{"compound": "cubic TlI", "system": "free carriers (electrons)", "method": "HSE06 + SOC", "thermoelectric power (TEP) at 900 K with doping of 1e+18 per cubic centimetre [μV K⁻¹]": -468, "thermoelectric power (TEP) at 900 K with doping of 1e+19 per cubic centimetre [μV K⁻¹]": -275, "thermoelectric power (TEP) at 900 K with doping of 1e+20 per cubic centimetre [μV K⁻¹]": -112}
{"compound": "CaAgP", "space_group": "P-62m", "system": "free holes", "method": "r²SCAN + SOC", "remark": "The undoped crystal's own electrons and holes change the coefficient by 10 μV/K or more up to 10¹⁸ per cm³ at 300 K, up to 10¹⁹ at 600 K and up to 10¹⁹ at 900 K, and the second set's often at heavier doping and lower temperature too. Those values hang on the gap, and on giving electrons and holes the same relaxation time. r2SCAN usually makes a gap too narrow. HSE06 gives these bands a gap of 0.18 eV", "thermoelectric power (TEP) at 900 K with doping of 1e+18 per cubic centimetre [μV K⁻¹]": 20, "thermoelectric power (TEP) at 900 K with doping of 1e+19 per cubic centimetre [μV K⁻¹]": 71, "thermoelectric power (TEP) at 900 K with doping of 1e+20 per cubic centimetre [μV K⁻¹]": 99}